crystal	symmetry	theory	lowest optical phonon frequency at Γ (imaginary shown as negative) [cm-1]
triclinic C10H2F4O2Te	P-1, #2	rVV10	38.80
orthorhombic CoCr2NiZn2	Amm2, #38	PET-OMat-S (machine-learned potential)	166.7
orthorhombic BaO4PbSn	Cmc21, #36	SevenNet-0 (machine-learned potential)	-100.8
trigonal B6BiP3Sb2	P3m1, #156	MACE-MPA-0 (machine-learned potential)	56.20